Calculated properties

rVV10 run on MnCl2 (space group P-3m1) (remark: not the ground state) finished: ρ_calc = 3.062 g/cm³, average nearest-neighbor distance = 2.556 Å, unit-cell parameter a = 3.705 Å, lattice parameter c = 5.740 Å, average nearest-neighbor distance at the 6-coordinate Mn site = 2.556 Å [experiment: MnCl2 (scacchite, R-3m): density = 2.988 g/cm³ (X-ray)]
PET-OMAD-S (machine-learned potential) run on hexagonal Pb3Si3N8 (space group P-6) (remark: without LO-TO splitting) finished: highest-frequency Γ mode without LO–TO splitting = 893 cm-1